DFT results

HSE06 run on interstitial W inside the layer in free-standing monolayer WSi2N4 finished: most stable charge with Fermi level in mid gap = 0.00 e, highest stable charge = 1 e, lowest stable charge = -1 e